[DFT (PBEsol)] LiTi2Sb3 (P-4m2, no. 115): electrical resistivity at 300 K = 78 micro-ohm cm
[DFT (r2SCAN)] Al2InP3 (Immm, no. 71): mass per unit volume = 4.093 g/cm³, mean nearest-neighbor separation = 2.533 Å, lattice parameter along the a axis = 3.659 Å, b lattice parameter = 5.216 Å, length of lattice vector c = 11.13 Å, average nearest-neighbor distance at the 6-coordinate In site = 2.688 Å